rev-vdW-DF2 predicts that a free-standing 2D crystal of WMoS2Te2 (Cm, #8) (1L) has an average electron effective mass of 0.50 mₑ.

PBE+D3(BJ) gives W3MoS7Te (Cm, #8) (remark: doubtful) an average electron effective mass of 0.56 mₑ.

r²SCAN+D3(BJ)-ATM gives Bi2Sb2Se3Te3 (Cm, #8) an average electron effective mass of 0.17 mₑ.

DFT-LDA predicts that ZnCd3TeSe3 (R3m, #160) has an average electron effective mass of 0.05 mₑ.

r2SCAN meta-GGA predicts that Ba2Sr2Mg2P3Cl3 (Cm, #8) has an average electron effective mass of 0.30 mₑ.

DFT-LDA gives Ga3BP4 (P-43m, #215) (remark: doubtful) an average electron effective mass of 0.29 mₑ.

DFT (PBE) gives CdMgZn2O4 (Pm, #6) an average electron effective mass of 0.18 mₑ.

r2SCAN meta-GGA gives YInScAlO6 (R3, #146) an average electron effective mass of 0.47 mₑ.

rev-vdW-DF2 predicts that Hg2TeO4 (P2/c, #13) (remark: doubtful: the gap is so narrow that the bands may be inverted) has an average electron effective mass of 0.20 mₑ.

r2SCAN meta-GGA predicts that Ca2I3Br (C2/m) has an average electron effective mass of 0.68 mₑ.

DFT (PBE) predicts that Mg2SnGeO6 (R3) has an average electron effective mass of 0.30 mₑ.

PBE+rVV10L gives Sn3SSe5 (R3, #146) an average electron effective mass of 0.27 mₑ.

non-SCC DFTB+LJ (tight binding) predicts that a free-standing 2D crystal of 3R-molybdenum disulfide (2 monolayers) has an average electron effective mass of 0.57 mₑ.

DFT (PBE) gives Sc2In2Al3GaO12 (R3, #146) an average electron effective mass of 0.37 mₑ.

DFT (PBE) predicts that MgSnGeO5 (Amm2, #38) has an average electron effective mass of 0.27 mₑ.

AM05+U predicts that Sr2MnSnO6 (P-3m1) has an average electron effective mass of 1.48 mₑ.